Computed values

monoclinic ZrO2 [P21/c], vacancy of Zr, charge -3, spin 1/2, about C1 symmetry, nucleus: Zr with 7 O at 1.96 to 2.32 Å, 4.68 Å from the atom with the most spin
functional: r²SCAN on HSE06 geometries
remark: this charge is never the stable one; the isotropic part lacks core polarization; in a test radical the isotropic part was over 25% off the all-electron value
Zr-91 spin-dipolar hyperfine constant A$_{dip}$ (A∥ = A$_{iso}$ + 2A_dip): -0.42 MHz

ordered Hf$_{0.5}$Zr$_{0.5}$O$_2$ [Pc], oxygen-site vacancy ($\mathrm{V_{O}}$), polar orthorhombic phase, Hf and Zr in alternate (001) planes, charge -1, spin 1/2, on the O site with 2 Hf and 2 Zr at a mean 2.19 Å, about C1 symmetry, nucleus: Zr with 6 O at 2.10 to 2.26 Å, 3.33 Å from the atom with the most spin
functional: DD-PBE0 on HSE06 geometries
remark: hardly checked against measurements for such a metal; the orbital term is left out, and may be large; the isotropic part lacks core polarization
Zr-91 spin-dipolar hyperfine constant A$_{dip}$ (A∥ = A$_{iso}$ + 2A_dip): -6.71 MHz